First-principles data

Compound & Symmetry & Case & Theory & Transition level above valence band (+1/0) [eV] & Transition level below conduction band (+1/0) [eV] \\
\hline
AgZnGaTe3 & Cm & Ga on Zn's site & DFT-HSE06 & 0.96 & 0.01 \\